Computed values

In interstitial in a-Si₂N₂O, charge +3, Fermi level at mid-gap, mean over cells' lowest sites
functional: r²SCAN
remark: not checked against measurements; a learned potential made the glass; the guest binds to a flaw of the glass in some cells
formation energy with μ_In = E(bulk In): 5.44 eV
formation energy with μ_In set to the energy of an isolated In atom: 3.04 eV

reaction Ir(MeCp)(cod)* → Ir(cod)* + (MeCp)* on Ir(111), cod: 1,5-cyclooctadiene
functional: optB88-vdW//rev-vdW-DF2
remark: the same calculation in rev-vdW-DF2 missed its lab check; the saddle is mainly another motion than the bond's breaking
barrier height from the adsorbed reactant to the transition state: 0.83 eV
ETS − E(gas-phase reactant): -0.53 eV

F-43m SiGe containing 8.7×10²⁰ cm⁻³ of N_Si defects (3.7% of Si sites), ordered alloy, periodic array of neutral dopants, at the undoped r2SCAN lattice, no spin-orbit coupling
functional: r²SCAN
remark: not checked against measurements
doping-induced valence band edge shift (aligned at the host cores): -0.050 eV
valence-band-edge spectral weight after doping: 93 %
N character at the top of the valence band: 1.8 %
CBM energy of the doped crystal relative to the pristine CBM, after alignment at the host cores: -0.016 eV
CBM spectral weight: 93 %
nitrogen character of the conduction band edge: 3.4 %

a-Al₂O₃ slab with 7.2 surface OH per nm², reaction Mo(CO)6 → Mo(CO)5* + CO at a full inhibitor layer of butylamine (bound by BuNH2 + OH* → C4H10N* + H2O; 3.6 per nm²), 1.11 nm² cell
functional: HSE06-D3(BJ)//r2SCAN+rVV10
remark: not checked against measurements; one patch of a glass that a learned potential made; the slab has a lower form
reaction energy from the separated reactants to the adsorbed products: 0.69 eV

α-cristobalite SiO₂(101) terminated by 4.9 non-geminal single silanol groups per nm², reaction O-SiMe3* + SiCl4 → O-SiCl3* + SiMe3Cl (inhibitor's displacement; following O-H* + SiMe3(NMe2) → O-SiMe3* + HNMe2; the grafted Si is bonded to one O of the surface), 1.63 nm² cell
functional: transition-state theory on RPBE//r2SCAN+rVV10
remark: not checked against measurements
log10 of the reaction rate per free site in s⁻¹ from the gas at 1 Torr and 100 °C: -57.4
log10 of the reaction rate per free site in s⁻¹ from the gas at 1 Torr and 200 °C: -45.4
log10 of the reaction rate per free site in s⁻¹ from the gas at 1 Torr and 300 °C: -37.6
log10 of the reaction rate per free site in s⁻¹ from the gas at 1 Torr and 400 °C: -32.0

the reaction Mo(CO)(NO)* → Mo(CO)* + NO* on Mo(111)
functional: harmonic transition-state theory on r2SCAN+rVV10//rev-vdW-DF2
remark: the same calculation in rev-vdW-DF2 missed its lab check on barriers; only an estimate, as no saddle converged
decadic logarithm of the forward rate coefficient in s⁻¹ at 200 °C: 6.5
decadic logarithm of the forward rate coefficient in s⁻¹ at 300 °C: 7.7
decadic logarithm of the forward rate coefficient in s⁻¹ at 400 °C: 8.5
lg(k_rev/s⁻¹) at 300 °C, site-normalised, unit coverages: 9.5

gas-phase reaction Ge(NEtMe)4 + HF → GeF(NEtMe)3 + HNEtMe
functional: ωB97M-V//PBE0-D3(BJ)
remark: not checked against measurements; the reactants first form a complex; the barrier from the reactants' complex may be much higher
apparent enthalpy barrier of the single step at 298 K, relative to infinitely separated reactants: -0.8 kJ mol⁻¹
GTS − ΣG(separated reactants) at 298 K and 1 bar, one step: 42 kJ mol⁻¹
GTS − ΣG(separated reactants) at 500 K and 1 bar, one step: 72 kJ mol⁻¹
GTS − ΣG(separated reactants) at 700 K and 1 bar, one step: 102 kJ mol⁻¹

electron-attachment-induced cleavage of vapor-phase CHClBrI into neutral CHClBr and the atomic iodine anion
functional: r2SCAN-D4//ωB97X-D3(BJ)
remark: not checked against measurements
thermochemical threshold at 0 K: -1.29 eV

gas-phase dissociation Si(allyl)F3⁺ → SiF3⁺ + allyl
functional: ωB97M-V//ωB97X-D3(BJ)
remark: not checked against measurements
dissociation energy at 0 K: 3.21 eV

diamond cubic elemental silicon, Fe on a lattice site (Fe_Si), net spin 4 μB at charge 0 and 5 μB at charge -1
functional: HSE06
remark: the spin is unsure; such values missed their lab check
FWHM at 0 K of the luminescence from electron capture by a centre of charge 0: 0.10 eV

Si in place of Hf at the 180° domain wall on (110) in polar orthorhombic (Pca21) Hf0.5Zr0.5O2, with the tetragonal pattern reversed and the polar layers in register, cations ordered in planes that alternate along c, charge 0, defect at (0, 0, 0) of the non-polar parent's cell, one defect per 74 Å² of wall
functional: r2SCAN+rVV10
remark: not checked against measurements
absolute domain-to-domain energy difference of the defect: 0.000 eV

the reaction Ni(iPr-dad)2* → Ni(iPr-dad)* + iPr-dad* on Ni-terminated δ-Ni2Si(100) (axes b < a < c), iPr-dad: 1,4-diisopropyl-1,4-diazabutadiene
functional: harmonic transition-state theory on RPBE//rev-vdW-DF2
remark: the reactant is unbound in this method, so this means little
decadic logarithm of the forward rate coefficient in s⁻¹ at 200 °C: -1.1
decadic logarithm of the forward rate coefficient in s⁻¹ at 300 °C: 1.3
decadic logarithm of the forward rate coefficient in s⁻¹ at 400 °C: 3.0

gas-phase dissociative attachment (e + SnF₄(PH₃) → F + SnF₃(PH₃)⁻, anion made up of weakly associated fragments)
functional: ωB97M-V//ωB97X-D3(BJ)
remark: not checked against measurements
thermochemical threshold at 0 K: 0.69 eV

B at the Ru(0001)/N-terminated WC-type TaN(0001) coincidence interface, most stable site, one solute atom per 1.01 nm², matched at 16:13 surface cells, rotated by 13.9°, TaN strained by 2.2% and 2.2%
functional: r²SCAN
remark: an idealized interface, with no sites tried inside the TaN
d_min(B-N) at the B solute: 1.40 Å
net atomic charge of the B solute (Bader): 0.90 e
Voronoi volume VV of solute B: 11.7 Å³

α-AlF3(01-12) at its fivefold site, reaction Al(Me2amd)2* + F* + H(Me2amd)(g) → Al(Me2amd)3* + HF(g) (Me2amd = N,N'-dimethylacetamidinate) at a top Al atom (originally bonded to 5 F), 1.92 nm² cell
functional: HSE06-D3(BJ)//r2SCAN+rVV10
remark: not checked against measurements; a state may be metastable
reaction energy for uptake of the ligand: 0.93 eV

one Ru atom filling a single Ir vacancy 0.6 Å beneath the Si-terminated (011) facet of IrSi, axes b < a < c
functional: rev-vdW-DF2
remark: this method missed its lab check on pure metals
E_sub (Ru replacing Ir, solid Ru and Ir as references): 0.55 eV
segregation energy ΔE_seg referenced to a like site 3.5 Å beneath the surface (negative values favour this site): 0.20 eV

gaseous Ir(thd)(CO)⁻, doublet, anion of: carbonyl(2,2,6,6-tetramethyl-3,5-heptanedionato)iridium
functional: ωB97X-D3(BJ)
zero-point vibrational energy: 7.919 eV

amorphous InGaZnO4 (cooled at 270 K/ps), O atom (bonded to 1 In, 1 Ga and 1 Zn at 1.82 to 2.10 Å), defect-free, quenched sample 2
functional: HSE06 on r2SCAN geometries
remark: such values missed their lab check; a learned potential made the glass
¹⁷O quadrupolar coupling constant C_Q: 5.97 MHz

short-circuited TiN(111)/Zn₀.₆₇Mg₀.₃₃O(0001)/TiN(111) capacitor with a wurtzite film and N-terminated electrodes, 8 cation planes thick, ordered alloy with zigzag chains of the rarer cation, rock-salt TiN strained to fit the film, abrupt single-domain model
functional: PBEsol with a finer k-mesh on r2SCAN+rVV10 geometries
remark: the same calculation in r2SCAN+rVV10 missed its lab check; the electrode is strained by up to 6.1%; an electrode reconstructed; a band edge is near the Fermi level in r2SCAN+rVV10, so carriers may spill into the film; includes any change in the interface's bonding
n-type Schottky barrier for P away from the electrode relative to P toward it: -0.70 eV

Cl-covered Al(100) at a coverage of 9.4 Cl atoms/nm², starting from the clean surface, 1.27 nm² cell
functional: r2SCAN+rVV10
remark: a rebuilt layer, which a real surface needn't reach; from a provisional projection
ICOHP_avg,before of retained Al–Al back bonds for surface Al that ends up bonded to 1 added Cl: -1.96 eV
mean ICOHP of remaining aluminum–aluminum back bonds after the modification at surface Al attached to 1 added Cl: -2.16 eV

bare (-111) surface of the monoclinic polymorph of ZrO₂, ordered monolayer of the amine C8H19N (R-NH2 → RNH2*, R = octyl), 4.51 molecules per nm², 2 per cell
functional: r2SCAN+rVV10 on rev-vdW-DF2 geometries
remark: not checked against measurements
reaction energy per molecule relative to the uncoated surface and gas-phase molecules (negative = favorable): -1.66 eV

AlH(CH₃)* dissociation to AlH* + CH₃* on Al₃Ti(110)-Al
functional: rev-vdW-DF2
remark: this method missed its lab check; the saddle is mainly another motion than the bond's breaking
barrier height from the adsorbed reactant to the transition state: 0.55 eV

H_i near the a-Al₂O₃/a-InGaZn₄O₇ interface, 3.9 Å into the amorphous InGaZn4O7 from interface 2, bonded to 1 O at charge +1, bonded to 1 In + 1 Zn at charge -1
functional: r²SCAN
remark: one site in one model; shallow levels aren't counted; includes a wider rearrangement of the stack; its depth differs with its charge
stable charge q between the valence and conduction band edges of a-InGaZn₄O₇: 1 e

amorphous In-Ga-Zn oxide (In:Ga:Zn = 2:1:1), In atom (neighbours O at 2.08, 2.10, 2.12 and 2.14 Å; nearest metal Ga at 2.99 Å; 1.84 Å from the defect) at an O vacancy holding one H (charge 0; as H on metal; the missing O was bonded to 3 In and 1 Zn; nearest metals Ga at 1.7 Å, In at 1.8 Å, In at 2.3 Å, Zn at 2.9 Å and In at 3.6 Å)
functional: HSE06 on r2SCAN geometries
remark: not checked against measurements; a learned potential made the glass; this method's Ga and In couplings were 30 to 70% too small in two measured radicals; the isotropic part lacks core polarization; this form is never the stable one in HSE06
isotropic hyperfine interaction with the indium-115 nucleus: 578 MHz
A_min(¹¹⁵In) (hyperfine principal value of smallest magnitude): 549 MHz
intermediate-magnitude principal value of the ¹¹⁵In hyperfine tensor: 553 MHz
principal ¹¹⁵In hyperfine coupling constant of greatest magnitude: 634 MHz

layered hexagonal GaN, held flat, stress-free
functional: HSE06 on r2SCAN+rVV10 geometries
remark: not checked against measurements
energy above the wurtzite phase: 489.7 meV per formula unit

substitutional Zn atom in the top layer of Cu(110)
functional: rev-vdW-DF2
remark: this method missed its lab check on pure metals
E_sub (Zn replacing Cu, solid Zn and Cu as references): -0.56 eV
segregation energy ΔE_seg referenced to a like site 3.7 Å beneath the surface (negative values favour this site): -0.35 eV

H₃PO₄-assisted hydrolysis of the Si–N bond in the silicon nitride cluster model Si(NHSiH₃)₂F-NHSiH₃ in aqueous solution, 3 further explicit waters, etchant at 1 mol/L, associative path
functional: ωB97M-V/C-PCM//B3LYP-D4
remark: this method missed its lab check
Gibbs energy of the seventh transition state relative to the separated reactants (H transfer, 25 °C): 22.1 kJ/mol
free energy of the seventh intermediate, an adduct, with respect to the isolated reactants at 25 °C: 18.1 kJ mol⁻¹
Gibbs energy of the eighth transition state relative to the separated reactants (Si-N breaks, 25 °C): 27.4 kJ/mol
G_rel of the product complex (25 °C, reference: infinitely separated reactants): -12.5 kJ mol⁻¹

bare Ru(0001), (diisopropylamino)silane adsorbed on a full inhibitor layer of (dimethylamino)trimethylsilane (bound by SiMe3(NMe2) → SiC5H14N* + ½ H2; 1.9 per nm²), 1.57 nm² cell, gas at 10 Pa
functional: transition-state theory on rev-vdW-DF2//r2SCAN+rVV10
remark: not checked against measurements; with estimated vibrations
log10(θ) at adsorption-desorption equilibrium for the intact molecule, 250 °C, reactions ignored: -9.8

gaseous MoCl4Br, name: bromotetrachloromolybdenum
functional: ωB97M-V//ωB97X-D3(BJ)
Mo 4d character of the orbital vacated on vertical ionization: 60 %
Cl 3p character of the orbital vacated on vertical ionization: 29 %
Br 4p character of the orbital vacated on vertical ionization: 8 %
√⟨r²⟩ of the orbital emptied upon vertical ionization: 1.7 Å

the reaction Ru(dmbd)* → Ru(CH3C(CH2)C(CH2)CH2)* + H* on Ru/Si-terminated CsCl-type RuSi(110), dmbd: 2,3-dimethylbutadiene
functional: optB88-vdW//rev-vdW-DF2
remark: this method puts whole depositions too far uphill
energy of reaction with all species adsorbed separately: 0.50 eV

beta-trisilicon tetranitride, Pd substitutional on Si (Pd_Si), net spin 3 μB at charge -1 and 2 μB at charge -2
functional: HSE06
remark: the spin is unsure
ΔQ (-1/-2): 2.23 amu^½ Å
largest atomic displacement between the -1 and -2 charge states: 0.18 Å

atomic oxygen on cubic fluorite PtAl₂(110) at a coverage of one adatom per cell, 148 Å² surface cell
functional: r2SCAN + Boltzmann transport
remark: this method missed its lab check on pure metals
diffusivity of surface scattering, 1 - p (0 if perfectly specular): 0.535
thickness-normalized surface resistivity contribution, Δρ·t per surface, thick film, current-direction average: 7.78 μΩ cm nm
(ρ − ρ_bulk)·d per surface of a thick film, current parallel to [1-10]: 7.18 μΩ cm nm
(ρ − ρ_bulk)·d per surface of a thick film, current parallel to [001]: 8.38 μΩ cm nm
per-defect diffuse scattering cross section: 25.3 Å²
Δ(ρt) relative to the clean surface, per defect per nm²: 3.68 μΩ cm nm